First-principles data

rhombohedral ordered YTe0.5S0.5 (space group R-3m, no. 166) was studied in HSE06, where its formation energy from the elements equals -1.89 eV per atom.